Calculated properties

Task: estimate the r2SCAN molecular dynamics result for the recoil ejection of Cl from the surface of initially bare Cu(110), then modified (added Cl: 5.6 per nm²) (kick along the outward normal to the Cl atom, which has 2 Cl-Cu bonds to the surface and is outermost, 0.72 nm² cell at 0 K) (remark: not checked against measurements).
Answer: estimated outward kinetic energy of the ejected Cl atom after a recoil of 4.052 eV 0.15 eV and estimated outward kinetic energy of the ejected Cl atom after a recoil of 5.435 eV 1.60 eV